Calculations on a surface Si atom (bonded to H and 2 Si, and to Sn of the adsorbate; level with the adsorbate-free surface's top heavy atom) beside reacted SnCl4 (split into Cl3Sn (on Si) and Cl (on Si)) on H–Si(100)(2×1) with one Si–H bond per dimer atom (surface coverage 0.85 nm⁻²) with HSE06 ΔSCF on r2SCAN+rVV10 geometries (remark: its lab check passed, but had no case like this; other products may be lower) yield a core-level Si 2p3/2 binding energy (from the vacuum level of the adsorbate-free surface, calibrated to one measured line) of 104.49 eV and a core-level Si 2p3/2 binding-energy shift (relative to the substrate's own line) of 0.58 eV.